{"compound": "Mg4CuIn", "space_group": "C2/c, monoclinic", "method": "r2SCAN", "net magnetic moment μ [Bohr magnetons per atom]": 0.00}
{"compound": "Ti3Mn", "space_group": "Fm-3m, cubic", "method": "r2SCAN+rVV10", "net magnetic moment μ [Bohr magnetons per atom]": 0.32}
{"compound": "Hf6Fe16Si7", "space_group": "Fm-3m, cubic", "method": "r2SCAN", "net magnetic moment μ [Bohr magnetons per atom]": 0.00}
{"compound": "BaAu2P4", "space_group": "Fddd, orthorhombic", "method": "r2SCAN", "net magnetic moment μ [Bohr magnetons per atom]": 0.00}
{"compound": "RbTlHfSe3", "space_group": "P21/m", "method": "r2SCAN+rVV10", "net magnetic moment μ [Bohr magnetons per atom]": 0.00}
{"compound": "InB3O6", "space_group": "C2, monoclinic", "method": "r2SCANh", "net magnetic moment μ [Bohr magnetons per atom]": 0.00}
{"compound": "MnNi5", "space_group": "Cmmm", "method": "r2SCAN", "net magnetic moment μ [Bohr magnetons per atom]": 1.17}
{"compound": "CaAgVO4", "space_group": "Pnma", "method": "r2SCAN", "net magnetic moment μ [Bohr magnetons per atom]": 0.00}
{"compound": "TlDyCl4", "space_group": "C2/c, monoclinic", "method": "r2SCAN+rVV10", "remark": "4f moments left out", "net magnetic moment μ [Bohr magnetons per atom]": 0.00}
{"compound": "TaNi4Al3", "space_group": "Im-3m", "method": "r2SCAN", "net magnetic moment μ [Bohr magnetons per atom]": 0.00}
{"compound": "marcasite-type ruthenium diantimonide", "method": "r2SCAN", "net magnetic moment μ [Bohr magnetons per atom]": 0.00}
{"compound": "Sr2Hf7O16", "space_group": "R-3, rhombohedral", "method": "HSE06", "net magnetic moment μ [Bohr magnetons per atom]": 0.00}
{"compound": "Zr2Al3C4", "space_group": "P63/mmc, hexagonal", "method": "r2SCAN", "net magnetic moment μ [Bohr magnetons per atom]": 0.00}
{"compound": "Co2Ni3", "space_group": "I4/mmm", "method": "PBEsol", "net magnetic moment μ [Bohr magnetons per atom]": 1.05}
{"compound": "Ca2BiScO6", "space_group": "P21/c", "method": "r2SCAN", "net magnetic moment μ [Bohr magnetons per atom]": 0.00}
{"compound": "Zn3Zr2O7", "space_group": "Cmc21, orthorhombic", "method": "r2SCAN+rVV10", "net magnetic moment μ [Bohr magnetons per atom]": 0.00}
{"compound": "HP-bismuth oxide", "space_group": "P31c, trigonal", "method": "HSE06", "net magnetic moment μ [Bohr magnetons per atom]": 0.00}
{"compound": "Co9Si4B2", "space_group": "I-42m", "method": "r2SCAN", "net magnetic moment μ [Bohr magnetons per atom]": 0.42}
{"compound": "FeCo8", "space_group": "I4/mmm", "method": "r2SCAN", "net magnetic moment μ [Bohr magnetons per atom]": 1.94}
{"compound": "Ti2Ge", "space_group": "P63/mmc, hexagonal", "method": "rev-vdW-DF2", "net magnetic moment μ [Bohr magnetons per atom]": 0.00}
{"compound": "MnCo2Ni8", "space_group": "C2/m, monoclinic", "method": "r2SCAN", "net magnetic moment μ [Bohr magnetons per atom]": 1.18}
{"compound": "hexagonal perovskite rubidium magnesium hydride", "method": "r2SCAN", "net magnetic moment μ [Bohr magnetons per atom]": 0.00}
{"compound": "Ga(NH3)2F3", "space_group": "C2/m, monoclinic", "method": "r2SCAN+D4", "net magnetic moment μ [Bohr magnetons per atom]": 0.00}
{"compound": "TbFe2Al", "space_group": "P-3m1, trigonal", "method": "r2SCAN", "remark": "4f moments left out", "net magnetic moment μ [Bohr magnetons per atom]": 1.08}